LaPdH3 (Pm-3m) | DFT (r2SCAN) | formation enthalpy -0.56 eV per atom
Mg3CuHg5 (I4mm) | DFT (r2SCAN) | formation enthalpy -0.09 eV per atom
InCu2Y2 (P4/mbm, No. 127) | DFT (r2SCAN) | magnetic moment per atom 0.00 μB per atom
ReB2C (C2/m, No. 12) | DFT (r2SCAN) | calculated band-gap energy 0.00 eV
Sr2CaP2 (Cmc21) | DFT (r2SCAN) | electron Fröhlich coupling constant α 1.34 | Fröhlich polaron binding energy for electrons 41.7 meV | Fröhlich coupling constant for holes 1.71 | binding energy of the large hole polaron 53.5 meV | optical dielectric constant entering the Fröhlich polaron model 6.35 | ε_static (polaron model input) 14.8
RhInF6 (R-3, No. 148) | the Bethe-Salpeter equation (on r2SCAN's bands) | Eb^BSE (lowest singlet exciton) 3.510 eV | energy of the first bright exciton relative to the lowest singlet 2824 meV | total oscillator strength f_tot of the first bright exciton 0.20 per nm³ | oscillator strength of the first bright exciton along its strongest polarization direction 0.3 per nm³ | exciton singlet–triplet splitting 602.5 meV
CoLuSi3 (Cmmm, No. 65) | DFT (r2SCAN) | calculated band-gap energy 0.00 eV
Pt2AlTaO8 (Immm) | DFT (r2SCAN) | magnetic moment per atom 0.00 μB per atom